Computed values

mBEEF run on CaAu2Al (#194), substitutional hafnium impurity at the calcium site, 1 out of 8 finished: DOS within ~0.4 eV of EF = 0.361 states/eV per atom
HSE03+SOC run on V3Al (#223), substitutional indium impurity at the aluminum site, with 12.5% indium finished: DOS within ~0.4 eV of EF = 1.074 states/eV per atom
r²SCAN run on Si2C (I41/amd), Ge substituting for C, 1 in 10 finished: DOS within ~0.4 eV of EF = 0.105 states/eV per atom
r2SCAN+D3(BJ) run on ZrOTe (Cmc21) finished: DOS within ~0.4 eV of EF = 0.220 states/eV per atom
r²SCAN run on Ca4Al3Si (#25), neutral aluminum self-interstitial, 32 atoms per supercell finished: DOS within ~0.4 eV of EF = 0.482 states/eV per atom
r²SCAN run on CaScSe2 (#129), neutral selenium vacancy defect (next to 5 Ca and 1 Sc), 32 atoms per supercell finished: DOS within ~0.4 eV of EF = 0.411 states/eV per atom
GGA-PBEsol run on Sc2Zn3Ge (#69) finished: DOS within ~0.4 eV of EF = 0.549 states/eV per atom, maximum zone-centre phonon frequency ω_max of the modelled cell = 265.0 cm^-1
optPBE-vdW run on niobium disulphide (NbS2) (#187), substitutional phosphorus impurity at the sulfur site (site 3 of 4), 1 out of 24 finished: DOS within ~0.4 eV of EF = 0.729 states/eV per atom
LDA run on Pd7In (#225), substitutional gallium impurity at the indium site, 1 out of 4 finished: DOS within ~0.4 eV of EF = 1.207 states/eV per atom
TM run on TiTa5W6 (Immm) finished: DOS within ~0.4 eV of EF = 0.903 states/eV per atom
GGA-PBEsol run on PbNbO3 (#221), neutral lead vacancy defect, 40 atoms per supercell finished: DOS within ~0.4 eV of EF = 0.317 states/eV per atom
GGA-PBEsol run on Zr3AlC2 MAX phase (P63/mmc), B substituting for C, 1 in 16 finished: DOS within ~0.4 eV of EF = 0.337 states/eV per atom
GGA-PBEsol run on Zr2B (#166), substitutional carbon impurity at the boron site, 1 out of 8 finished: DOS within ~0.4 eV of EF = 0.689 states/eV per atom
OFR2 run on HfSnPt2Se8 (#12), neutral antisite hafnium on the platinum sublattice, 24 atoms per supercell finished: DOS within ~0.4 eV of EF = 0.212 states/eV per atom
HISS run on Pd6Ag5Sn (P2/m), neutral Pd vacancy (next to 6 Ag, 4 Pd and 2 Sn), 24-atom cell finished: DOS within ~0.4 eV of EF = 0.206 states/eV per atom
r²SCAN run on Co2PtPdSi2 (#99), substitutional iron impurity at the cobalt site, with 25% iron finished: DOS within ~0.4 eV of EF = 0.471 states/eV per atom, spin polarization near EF = -55.39 %, net spin magnetization integrated over the cell = 4.131 μ_B, highest spin moment of any atom = 2.696 μ_B
GGA-PBEsol run on W3Ag (#221) finished: DOS within ~0.4 eV of EF = 0.583 states/eV per atom
r2SCAN+D3(BJ)-ATM run on MgY2Cd4 (#12) finished: DOS within ~0.4 eV of EF = 0.603 states/eV per atom
rSCAN run on ordered In0.75Ga0.25Se (#221) finished: DOS within ~0.4 eV of EF = 0.377 states/eV per atom
LDA run on BaIr4Ge6 (#121) finished: DOS within ~0.4 eV of EF = 0.255 states/eV per atom
r2SCAN+rVV10 run on Y5S7 (#12), neutral sulfur vacancy defect (site 4 of 4), 36 atoms per supercell finished: DOS within ~0.4 eV of EF = 0.202 states/eV per atom
GGA-PBEsol run on VPd9Zn2 (P4/mmm), neutral V-on-Zn antisite, 48-atom cell finished: DOS within ~0.4 eV of EF = 0.837 states/eV per atom
r²SCAN run on MgScPt4Si2 (#38), neutral antisite scandium on the platinum sublattice (site 1 of 2), 24 atoms per supercell finished: DOS within ~0.4 eV of EF = 0.362 states/eV per atom
BEEF-vdW run on ordered VPtS0.5Se3.5 (#6) finished: DOS within ~0.4 eV of EF = 0.414 states/eV per atom, spin polarization near EF = 55.27 %, highest spin moment of any atom = 1.141 μ_B
r²SCAN run on W13Cr3 (#38), substitutional titanium impurity at the tungsten site (site 2 of 7), 1 out of 26 finished: DOS within ~0.4 eV of EF = 0.466 states/eV per atom
GGA-PBEsol run on TaAlB (C2/c), Ga substituting for B, 1 in 10 finished: DOS within ~0.4 eV of EF = 0.361 states/eV per atom
LDA run on WC-type NbN (P-6m2), Sb substituting for Nb, 1 in 18 finished: DOS within ~0.4 eV of EF = 0.108 states/eV per atom
HSEsol run on TiHf2C2N (#156) finished: DOS within ~0.4 eV of EF = 0.153 states/eV per atom
GGA-PBEsol run on TaVFe4 (#216), neutral tantalum vacancy defect, 24 atoms per supercell (remark: doubtful) finished: DOS within ~0.4 eV of EF = 1.240 states/eV per atom, spin polarization near EF = -1.63 %, net spin magnetization integrated over the cell = 15.16 μ_B, highest spin moment of any atom = 1.374 μ_B
HSE06 run on Zr5Te6 (#164), substitutional tungsten impurity at the zirconium site (site 2 of 4), 1 out of 15 finished: DOS within ~0.4 eV of EF = 0.448 states/eV per atom
rVV10 run on TiPtSTe3 (#156), substitutional nitrogen impurity at the sulfur site, 1 out of 4 finished: DOS within ~0.4 eV of EF = 0.443 states/eV per atom, net spin magnetization integrated over the cell = 0.000 μ_B, highest spin moment of any atom = 0.000 μ_B
r²SCAN run on Ir3RhSn2 (#31) finished: DOS within ~0.4 eV of EF = 0.553 states/eV per atom, energy of mixing ΔE_mix (reference states: Rh2Sn and Ir2Sn, both in space group Pnma) = 3.043 meV/atom